Computed values

compound	symmetry	case	method	remark	vertical photoionization energy (hole release from charge +2) [eV]
ordered Hf₀.₅Zr₀.₅O₂	Pc, No. 7	yttrium–vacancy complex (Y_Zr–v_O), on the O site with 1 Hf + 2 Zr neighbours at a mean 2.11 Å, net spin 1 μB at charge +2 and 0 μB at charge +1	HSE06	the host also self-traps holes; such energies were too low in their lab check	1.92